Li3RuO4 [P2/c] / r²SCAN+rVV10 / magnetic moment: 0.00 μ_B/atom
Ra2BaUO6 [P1] / r²SCAN / K0: 75 GPa
NaLi5F6 [P-3m1] / PBEsol, harmonic / lowest zone-centre optic phonon wavenumber calculated with PBEsol (negative when imaginary): 86 1/cm / PBEsol maximum zone-center phonon frequency without the nonanalytic term: 607 1/cm / PBEsol-calculated frequency of the lowest-lying cell-doubling phonon (negative for an unstable mode): 44 1/cm / PBEsol minimum phonon frequency ω_min (negative if imaginary, otherwise set to 0): 0 1/cm / maximum phonon frequency (PBEsol): 612 1/cm / ⟨ωph⟩ from PBEsol: 296 1/cm
Ba3Sn2O5(OH)4 [C2/m] / r²SCAN / ΔEf: -2.05 eV per atom
BaHgBiF [P4/nmm] / r²SCAN / cell volume per atom: 26.9 Å3/atom
LiMgNi2O4 [Imma] / GGA-PBE / cell volume per atom: 9.1 Å3/atom
AsOBr3 [Pnma] / r²SCAN+D4 / ΔEf: -0.49 eV per atom
Li2BaGeSe4 [I-42m] / DD-RSH-CAM with spin-orbit coupling / calculated VBM–CBM gap: 2.89 eV; vs lab value: band gap 2.4 eV (tetragonal)
GdOs2B2 [Fddd] / GGA-PBE / magnetic moment: 1.39 μ_B/atom
CeCuAs2 [P4/nmm] / GGA-PBE / magnetic moment: 0.00 μ_B/atom
AgYTe2 [R-3m] / r²SCAN / density ρ: 6.39 g cm⁻³ / crystal binding energy relative to isolated atoms: 3.91 eV per atom; vs lab value: AgYTe2 (trigonal, CuScS2 type, P3m1): density 6.6 g/cm³ (X-ray)
SrHfF6 [Fm-3m] / r²SCAN / magnetic moment: 0.00 μ_B/atom
calcite-type VBO3 / r²SCAN+rVV10 / calculated direct band gap: 0.40 eV
Lu2CdSnO6 [R3] / DD-r²SCANH with spin-orbit coupling / calculated VBM–CBM gap: 5.45 eV
Rb3Cu2Ti2Cl13 [Pmm2], gap: HSE06, wavelength: 589, thickness: 500 / r²SCAN+rVV10 with independent particles and HSE06's gap, at long wavelengths / static refractive index in the independent-particle approximation: 2.20 / IPA birefringence Δn(0) in the static limit: 0.278
CsIn5S8 [C2/m] / r²SCAN / ΔEf: -0.90 eV per atom
CsRb3S2 [P21/m] / HSE / calculated VBM–CBM gap: 3.22 eV
LiTiN2 [R-3m] / r²SCAN / calculated VBM–CBM gap: 0.00 eV
CaFeO(BO3) [Ama2] / r²SCAN / cell volume per atom: 11.2 Å3/atom
LaPtBe4 [P-6m2] / r²SCAN / modulus of rigidity: 27 GPa / E-modulus: 75 GPa
cubic Laves phase TaCo2 / GGA-PBE / K0: 247 GPa
PdPt2Cl6 [P21/c] / r²SCAN+rVV10 / cell volume per atom: 21.9 Å3/atom
ScPtAs [F-43m], spin polarization neglected / r²SCAN / modulus of rigidity: 51 GPa / E-modulus: 134 GPa
SrNi2F6 [I-42m] / r²SCAN / cell volume per atom: 13.3 Å3/atom
KNaCoO3 [Cc] / r²SCAN+rVV10 / max. atomic moment: 2.78 μ_B / Js: 0.00 T / E(lowest non-FM order) − E(FM): -303 meV per magnetic atom
InSiTe3 [R-3] / GGA-PBE / density ρ: 5.05 g cm⁻³ / ΔE vs. competing phases: -32 meV/atom / crystal binding energy relative to isolated atoms: 3.04 eV per atom
LaOSe [Cmce] / r²SCAN+rVV10 / ΔEf: -2.87 eV per atom
I-Cu2WS4 [I-42m] / HSE / calculated direct band gap: 2.69 eV
KCr5Te4Se4 [C2/m] / r²SCAN / magnetic moment: 1.07 μ_B/atom
Sr5Sn2P6 [Pbam] / r²SCAN / ΔEf: -1.02 eV per atom
LaSm2Nb3O12 [I41/amd], temperature: 1200 / PET-OMat corrected by r²SCAN, by classical dynamics at 300 K / linear CTE at 300 K (MD, DFT-corrected potential): 4.3 ×10⁻⁶ K⁻¹
chalcopyrite ZnSnP2 [I-42d] / r²SCANh / ΔEf: -0.29 eV per atom; vs lab value: formation enthalpy -86.6 kJ/mol, or -0.224 eV/atom